DFT results

Within r2SCAN+rVV10, bare Rh(100) following iodine adsorption, 13.9 × 10¹⁴ cm⁻² I added (1.15 nm² cell) (remark: a rebuilt layer, which a real surface needn't reach; its electronic state is in doubt; r2SCAN+rVV10's magnetism here may be an artefact) is found to have a q_I from Bader charge analysis, averaged over added I with 1 Rh in the first coordination shell of -0.22 e and a d(I-Rh), mean for added I bonded to 1 Rh of 2.632 Å.
the clean (2×2) adatom-reconstructed Si(111) surface, with rest atoms, after uptake of 3.9 Br atoms/nm² (1.53 nm² cell) was studied in r2SCAN+rVV10, where its q_Br from Bader charge analysis, averaged over added Br with 1 Si in the first coordination shell equals -0.68 e and its d(Br-Si), mean for added Br bonded to 1 Si equals 2.239 Å.